Ag2BeBr2I2 (No. 42); LDA (remark: doubtful: it includes the strain energy of another functional's geometry); ΔH_mix relative to BeAg2I4 (I-42m) and BeAg2Br4 (I-42m): -2.616 meV per atom